r2SCAN+rVV10 run on InTe (space group P63/mmc) finished: magnetic moment = 0.00 μB/atom
r2SCAN run on Pd3Sn5Y2 (space group Cmc21, no. 36) finished: shear modulus = 32 GPa, Young's modulus = 86 GPa
r2SCAN run on HfGeO4 (hafnium germanate) (space group I41/a, no. 88) finished: lattice thermal conductivity along a at 300 K by the Boltzmann equation in r2SCAN = 13.82 W/(m K), lattice thermal conductivity along b at 300 K by the Boltzmann equation in r2SCAN = 13.82 W/(m K), lattice thermal conductivity along c at 300 K by the Boltzmann equation in r2SCAN = 9.71 W/(m K), free path beyond which half of the heat is carried at 300 K by the Boltzmann equation in r2SCAN = 56.9 nm, mean lattice thermal conductivity with one isotope of each element at 300 K by the Boltzmann equation in r2SCAN = 12.57 W/(m K), share of the heat-carrying phonons' scattering that is by four-phonon collisions at 300 K by the Boltzmann equation in r2SCAN = 2.0 %
r2SCAN run on Bi3O2Sr7 (space group I4/mmm, no. 139) finished: density = 5.82 g/cm³, energy above competing phases = 59 meV/atom, cohesive energy = 3.78 eV/atom, states at Fermi level = 0.34 per eV per atom
r2SCAN run on GeKS4Y (space group P21, no. 4), (001)-oriented surface finished: ionization potential = 4.43 eV
r2SCAN run on CdNi (space group Fd-3m, no. 227) finished: density = 9.33 g/cm³, energy above competing phases = 15 meV/atom, cohesive energy = 2.87 eV/atom, states at Fermi level = 0.60 per eV per atom
r2SCAN run on Li2AgIn (space group F-43m) finished: shear modulus = 21 GPa, Young's modulus = 55 GPa
Boltzmann equation in r2SCAN run on AsSc3Te3 (space group P21/m, no. 11) finished: share of the lattice thermal conductivity that is tunnelling between modes at 300 K by the Boltzmann equation in r2SCAN = 3.08 %, mean width of the phonons, as a share of their frequency, at 300 K by the Boltzmann equation in r2SCAN = 1.23 %